Q: What does r2SCAN meta-GGA give for the (010) surface of MgSrH₄ (Cmc2₁) (film thickness 19.9 Å)?
A: The electron affinity is 1.80 eV.

Task: estimate the HSE06 hybrid DFT result for the (110) surface of LiMgN (F-43m) (5.3 Å film).
Answer: ionization potential 4.46 eV

Task: estimate the HSE06 hybrid DFT result for the (112̄0) surface of CuGeAsSe (R3m) (film thickness 3.9 Å).
Answer: electron affinity 4.01 eV

Task: estimate the DFT (PBEsol) result for SrZn3Ga9 (C2/m).
Answer: energy of formation -0.11 eV per atom

Q: What does r2SCAN meta-GGA give for Al₂Au₆PdNi₇ (C2) (remark: doubtful: the average over energy may be far from the value at the Fermi level itself, and can even change the other way)?
A: The density of states within about 0.4 eV of the Fermi level is 0.759 states/eV per atom.

Q: What does DFT (PBEsol) give for the (112̄0) surface of Cu₂NiPd (R3̄m) (film thickness 7.8 Å)?
A: The work function is 4.69 eV.

Q: What does r2SCAN meta-GGA give for the point defect Pb_{Ge} in Zn₂Rh₄TiGe (P4/mmm) (1/4 substitution)?
A: The lattice constant a is 4.260 Å, the lattice constant c is 6.125 Å, the mean distance from the doped site to its 8 nearest neighbours is 2.695 Å and the change in volume per atom is 2.195 %.

Q: What does DFT (PBEsol) give for the (112̄0) surface of TiZrB₄ (P6/mmm) (film thickness 4.6 Å) (remark: doubtful)?
A: The density of states within about 0.2 eV of the Fermi level is 0.419 states/eV per atom.